Calculated properties

Ba2Sr2HfTiS8 (Amm2); MACE-MPA-0 (machine-learned potential); ΔEf: -1.82 eV/atom